| Formula | Symmetry | Case | Theory | Remark | Result |
|---|---|---|---|---|---|
| TiTaRe$_{3}$ | Fmm2 | - | r²SCAN+rVV10 | - | density of states within about 0.2 eV of the Fermi level 0.554 states/eV per atom |
| Zr2CoGe2 | C2/m | - | DFT-r2SCAN | - | density of states within about 0.2 eV of the Fermi level 0.595 states/eV per atom |
| Nb$_{3}$MoRu$_{2}$ | P4/mmm | -0.75% uniaxial strain along [001] | revTPSS | doubtful: the k-mesh, or the interpolation on it, may be too coarse | density of states within about 0.2 eV of the Fermi level 0.755 states/eV per atom |
| HfCoNiSi3 | R3m | +0.5% biaxial strain in the (0001) plane | DFT (LDA) | - | density of states within about 0.2 eV of the Fermi level 0.360 states/eV per atom |
| Rb$_{2}$VBr$_{5}$ | I4mm | -2.4% uniaxial strain along [001] | DFT-r2SCAN | doubtful: the average over energy may be far from the value at the Fermi level itself, and can even change the other way | density of states within about 0.2 eV of the Fermi level 0.696 states/eV per atom |
| ZrFeC2 | P4/nmm | - | rVV10 | - | density of states within about 0.2 eV of the Fermi level 0.398 states/eV per atom; shear modulus (Hill average) 115.4 GPa; Young's modulus (Hill average) 298.4 GPa; elastic constant C11 378.9 GPa; elastic constant C12 148.2 GPa; elastic constant C13 158.8 GPa |
| In3AuAl3Ge2 | P-62m | -1.2% biaxial strain in the (10-10) plane | DFT-PBEsol | doubtful | density of states within about 0.2 eV of the Fermi level 0.348 states/eV per atom |
| TiNbSb | P4/nmm | - | MS0 | - | density of states within about 0.2 eV of the Fermi level 0.536 states/eV per atom; energy relative to the I4mm structure 18.00 meV/atom |